Computed values

monoclinic Cu3InO6 in No. 12, Au-on-Cu substitution (4-fold site), 1-in-9 replacement; PBEsol (remark: doubtful: two programs disagree under PBEsol); total spin moment per cell 1.652 Bohr magnetons
ZnMnAsO in P4/nmm, neutral O interstitial, 32-atom cell; WC (remark: doubtful); total spin moment per cell 1.284 Bohr magnetons
trigonal WMoSeTe3 in No. 156, Sb-on-W substitution (next to 6 Se), 12.5% Sb substitution; LDA (remark: doubtful); total spin moment per cell 0.084 Bohr magnetons; maximum site-projected spin moment 0.020 Bohr magnetons
tetragonal BaO2 in I4/mmm, Gd substituting for Ba, 1 in 8; PBEsol; total spin moment per cell 6 Bohr magnetons; maximum site-projected spin moment 6.694 Bohr magnetons